DFT results

With HSE06, we obtain for N_O point defect close to the interface of amorphous Al$_{2}$O$_{3}$ on amorphous InGa$_{3}$Zn$_{2}$O$_{8}$ (2.5 Å into the amorphous InGa3Zn2O8 from interface 1, at a site bonded to 2 Ga + 2 Zn) (remark: one site in one model; a metastable level; the glass itself may hold the carrier; includes a wider rearrangement of the stack; not converged with the cell's size; an unsure charge correction; this method missed its lab check; includes rebonding) a vertical level above valence band of amorphous InGa3Zn2O8 (charge +1 to +2) of 0.63 eV, a relaxation energy after the vertical transition (charge +1 to +2) of 1.84 eV and a mass-weighted displacement ΔQ between the charge states (+2/+1) of 14.9 amu^½ Å.